Calculated properties

formula & space group & method & result \\
\hline
TlIrCl$_6$ & C2, No. 5 & r²SCAN & r2SCAN gap without the coupling 1.40 eV \\
KRh$_2$P$_2$ & I4/mmm, No. 139 & r²SCAN & field gradient Vzz (P) -3.48 ×10²¹ V/m²; field gradient's asymmetry (P) 0.00 \\